amorphous InGaZnO4 capped with amorphous SiO2, O atom (bonded to 1 H at 0.99 Å, 2 Zn at 2.00 to 2.09 Å and 1 In at 2.21 Å; bonded to the added H; 3.4 Å into the amorphous InGaZnO4 from the interface) at interstitial H (charge +1; 2.5 Å into the amorphous InGaZnO4 from the interface) in a stack / HSE (remark: one small model of the interface) / oxygen partial atomic charge (IAO scheme, ground state) -0.98 e
HfO2 (monoclinic, (001) orientation) on SiO2 (amorphous), O atom (bonded to 1 H at 0.96 Å, 1 Si at 1.67 Å and 1 Hf at 2.43 Å; bonded to the added H; 1.0 Å into the amorphous SiO2 from the interface) at interstitial H (charge +1; 1.3 Å into the amorphous SiO2 from the interface) in a stack / HSE (remark: one small model of the interface) / oxygen partial atomic charge (IAO scheme, ground state) -0.81 e
amorphous Al2O3 on amorphous SiO2, O atom (bonded to 2 Si at 1.57 to 1.78 Å with an angle of 152°; 2.3 Å from the defect's centre; 5.6 Å into the amorphous SiO2 from the interface) at interstitial H (charge -1; 4.5 Å into the amorphous SiO2 from the interface) in a stack / HSE (remark: one small model of the interface) / oxygen partial atomic charge (IAO scheme, ground state) -0.96 e